First-principles data

With DFT-PBEsol, we obtain for iron at the manganese position in MnZnGa$_2$ intermetallic in P4/mmm, no. 123 (1 of 8 replaced) a density of states within about 0.4 eV of the Fermi energy of 0.381 states/eV per atom, a spin polarisation of the electronic states near the Fermi level of 9.90 %, a total magnetization of the cell of 0.424 Bohr magnetons and a maximum local spin moment of 2.986 Bohr magnetons.

With DFT-PBEsol, we obtain for a neutral aluminum vacancy defect (site 1 of 3) in strontium zinc aluminum silicide Sr$_2$Zn$_3$Al$_4$Si in P-4m2, no. 115 (calculated in a cell of 30 atoms) a density of states within about 0.4 eV of the Fermi energy of 0.375 states/eV per atom.

With r2SCAN+rVV10, we obtain for indium at the tin position in Ta$_2$Fe$_3$Sn intermetallic in P6$_3$/mmc, no. 194 (1 of 6 replaced) a density of states within about 0.4 eV of the Fermi energy of 0.771 states/eV per atom, a spin polarisation of the electronic states near the Fermi level of 41.99 %, a total magnetization of the cell of 37.76 Bohr magnetons and a maximum local spin moment of 2.351 Bohr magnetons.

With vdW-DF-cx, we obtain for the nickel palladium selenide Ni$_3$Pd$_5$Se$_8$ in C2/m, no. 12 a density of states within about 0.4 eV of the Fermi energy of 0.633 states/eV per atom.

Calculations on Sn substituting for Cr (next to 2 Cr and 6 V) in V3Cr3Mn2 in Pmmm (1 in 12) with DFT-PBEsol yield a density of states within about 0.4 eV of the Fermi energy of 0.653 states/eV per atom.

Calculations on tantalum at the molybdenum position in MoIr$_3$ intermetallic in P6$_3$/mmc, no. 194 (1 of 6 replaced) with WC yield a density of states within about 0.4 eV of the Fermi energy of 0.571 states/eV per atom.

Calculations on ZrPd$_6$In intermetallic in P4/mmm, no. 123 with MS-PBEl yield a density of states within about 0.4 eV of the Fermi energy of 0.462 states/eV per atom.

With DFT-r2SCAN, we obtain for a neutral yttrium vacancy defect in YRh$_4$Ga$_2$Al intermetallic in R-3m, no. 166 (calculated in a cell of 32 atoms) a density of states within about 0.4 eV of the Fermi energy of 0.243 states/eV per atom.